DFT results

We ran HSE06 on interstitial chlorine near the interface between amorphous Al$_2$O$_3$ and the underlying amorphous InGa$_3$Zn$_2$O$_8$ (1.3 Å into the amorphous InGa3Zn2O8 from interface 2, bonded to 1 Ga + 1 In + 1 Zn at charge +1, bonded to 1 Ga + 1 Zn at charge -1, Fermi level at the VBM of amorphous InGa3Zn2O8, against Cl2 molecules) (remark: one site in one model; includes a wider rearrangement of the stack; the defect moves or rebonds away from this site; not converged with the cell's size; not checked against measurements) and found that its defect formation energy E$_f$ for q = +1 is -0.72 eV.
We ran LAK on r²SCAN geometries on an O atom (bonded to 3 Ga and 1 Zn; 2.83 Å from the defect) at an O vacancy holding one H (charge -1; as H on metal; the missing O was bonded to 1 In, 1 Ga and 1 Zn; nearest metals Zn at 2.2 Å, Ga at 2.2 Å, In at 2.5 Å, Ga at 2.8 Å and Zn at 3.1 Å) in amorphous 1:4:1 indium-gallium-zinc oxide (remark: such values missed their lab check; a learned potential made the glass; it may ionize in a larger cell; metals trap two of the electrons, and in HSE06 such forms are almost never as stable as charge +1; the sign means little, as η is near 1) and found that its C_Q(¹⁷O) is 2.86 MHz.
When a Ga atom (bonded to 4 O; 3.15 Å from the defect) at interstitial H (charge -1; as a hydroxyl; nearest metals In at 2.4 Å, Ga at 2.4 Å, Ga at 2.5 Å, Ga at 2.8 Å and Ga at 3.1 Å) in amorphous indium-gallium oxide (1:1 In:Ga) is calculated with HSE06 on r²SCAN geometries (remark: such values missed their lab check; a learned potential made the glass; it may ionize in a larger cell; metals trap two of the electrons, and in HSE06 such forms are almost never as stable as charge +1), the ⁷¹Ga QCC (C_Q) is 16.6 MHz.
When one impact of a neutral 50 eV Ar atom on initially bare monoclinic HfO2(-111), after adding 10.7 HF per nm² (incident along the normal, on a line that passes 1.26 Å from H 0.3 Å below the top and 1.79 Å from F 0.2 Å below the top, slab at 0 K, depths below the host's highest atom, negative above it) is calculated with r²SCAN molecular dynamics (remark: the total energy wasn't well conserved; one trajectory, not a mean), the substrate kinetic energy E$_k$ at 26.6 fs is 8.54 eV, the substrate kinetic energy E$_k$ at 27.8 fs is 10.73 eV, the substrate kinetic energy E$_k$ at 47.2 fs is 24.63 eV, the substrate kinetic energy E$_k$ at 75 fs is 19.79 eV, the substrate kinetic energy E$_k$ at 107.6 fs is 17.58 eV and the substrate kinetic energy E$_k$ at 129.6 fs is 12.94 eV.
We ran HISS on P_In defect near the interface between Al$_2$O$_3$ and In-terminated InP(001) (0.9 Å into the InP from interface 1, the upper cation-terminated (001) face of InP against Al2O3, at a site bonded to 2 O + 2 P) (remark: one site in one model; shallow levels aren't counted; includes a wider rearrangement of the stack) and found that its stable charge state at the VBM of InP is 2 e and its stable defect charge state at E$_F$ = E$_C$ of InP is 0.00 e.
When GeTe (R3m) (polar rhombohedral structure, in uniaxial strain normal to (11-20), lateral lattice held) is calculated with r²SCAN, the strain energy at 1.2% tensile strain is 1.2 meV atom⁻¹ and the strain energy at 3% tensile strain is 7.0 meV atom⁻¹.
We ran rev-vdW-DF2//r²SCAN+rVV10 on the etch step ClF(g) → Cl (on the site's own Si) + F (on a further Si and a further Si), with the surface's Si-Si parted (the first reaction of ClF near the Si-Si dimer bond of (*Si)2(*SiF)SiF) on (100) silicon with a 2×1 dimer reconstruction and every dimer atom singly F-terminated (1.18 nm² cell) (remark: not checked against measurements) and found that its energy of the product state with respect to the non-interacting reactants is -3.63 eV.
When the ligand transfer F* + SiBr(CH3)3 → Br* + SiF(CH3)3, which hands Br to a top Si atom (originally bonded to 3 O and 1 F) on α-cristobalite SiO2(101) with 4.9 F per nm² (1.63 nm² cell) is calculated with transition-state theory on r²SCAN+rVV10 (remark: this method missed its lab check on barriers), the log10 r (r in s⁻¹ per free site) from the gas phase at 1 Torr, 150 °C is -17.8, the log10 r (r in s⁻¹ per free site) from the gas phase at 1 Torr, 250 °C is -14.3, the log10 r (r in s⁻¹ per free site) from the gas phase at 1 Torr, 350 °C is -11.9, the lg(k/s⁻¹) at 150 °C, reactant already adsorbed is -10.7, the lg(k/s⁻¹) at 250 °C, reactant already adsorbed is -6.3 and the lg(k/s⁻¹) at 350 °C, reactant already adsorbed is -3.4.
When the reaction H2O → OH* + H* (dissociative adsorption) on adsorbate-free GaAs(110) (1.35 nm² cell) is calculated with transition-state theory on RPBE//r²SCAN+rVV10 (remark: r2SCAN+rVV10 missed its lab check on barriers), the log10 r (r in s⁻¹ per free site), from the gas phase at 1 Torr and 100 °C is -10.0, the log10 r (r in s⁻¹ per free site), from the gas phase at 1 Torr and 200 °C is -7.4, the log10 r (r in s⁻¹ per free site), from the gas phase at 1 Torr and 300 °C is -5.7, the log10 r (r in s⁻¹ per free site), from the gas phase at 1 Torr and 400 °C is -4.5, the common logarithm of the rate constant in s⁻¹ for the adsorbed reactant to cross the barrier at 100 °C is -4.0 and the common logarithm of the rate constant in s⁻¹ for the adsorbed reactant to cross the barrier at 200 °C is -0.5.
When a missing oxygen atom adjacent to a zirconium atom occupying an yttrium lattice site in cubic yttrium(III) oxide (#206) (in its lowest form at each charge) is calculated with HSEsol (remark: the spin is unsure; not checked against measurements), the lowest of the three principal elastic dipole components, charge -1, Fermi level pinned to the VBM (positive = lattice dilation) is -3.0 eV, the second-largest principal value of the elastic dipole tensor P$_{ij}$ at q = -1 with the Fermi level at the valence band edge (positive sign for expansion) is 0.9 eV and the most positive principal value of the elastic dipole tensor for charge state -1, Fermi level pinned at the VBM (positive for an expansive defect) is 2.8 eV.
We ran RPBE//rev-vdW-DF2 on the Langmuir–Hinshelwood step cyclo[C(CHCH$_3$)CHCHCHCH](a) + O(a) → cyclo[C(CHCH$_2$)CHCHCHCH](a) + OH(a) over Rh(100) (remark: a lower path, on which other bonds change too, may exist) and found that its E$_a$ relative to separately adsorbed reactants is 0.95 eV.
We ran PBEsol on an isolated Co atom adsorbed on Pt(111) covered by two pseudomorphic Ru overlayers (remark: the same calculation in r2SCAN+rVV10 missed its lab check on metal adatoms; the added element's arrangement is assumed) and found that its adatom adsorption energy E$_{ads}$ (gas-phase atom as zero, negative if bound) is -4.803 eV.